Computed values

At the PET-OMAD-S (machine-learned potential) level, PdSeS (space group P213) shows a shear modulus (Hill average) of 19.02 GPa, a Young's modulus (Hill average) of 53.51 GPa, a highest zone-centre vibration of the computed cell of 301.7 cm⁻¹, a Poisson's ratio (Hill average) of 0.406, a longitudinal speed of sound in a polycrystal of 4.252 km/s and a transverse speed of sound in a polycrystal of 1.689 km/s.
At the PET-MAD-S 1.6+D3(BJ) (machine-learned potential) level, HfZrBr7Cl (space group P1) shows a shear modulus (Hill average) of 7.64 GPa, a Young's modulus (Hill average) of 19.03 GPa, a highest zone-centre vibration of the computed cell of 286.2 cm⁻¹, an energy of mixing from HfZrCl8 and HfZrBr8 in the P2 structure of -1.393 meV/atom and a Poisson's ratio (Hill average) of 0.245.
At the PET-OMAD-S (machine-learned potential) level, AgCu6 (space group C2/m) shows a shear modulus (Hill average) of 44.01 GPa, a Young's modulus (Hill average) of 120.1 GPa, a Poisson's ratio (Hill average) of 0.364, a longitudinal speed of sound in a polycrystal of 4.636 km/s, a transverse speed of sound in a polycrystal of 2.144 km/s and an elastic Debye temperature of 313.0 K.
At the MACE-MPA-0+D3(BJ) (machine-learned potential) level, CdZn3O4 (space group Amm2) shows a shear modulus (Hill average) of 23.81 GPa, a Young's modulus (Hill average) of 66.55 GPa, a Poisson's ratio (Hill average) of 0.397, a longitudinal speed of sound in a polycrystal of 5.000 km/s, a transverse speed of sound in a polycrystal of 2.063 km/s and an elastic Debye temperature of 289.6 K.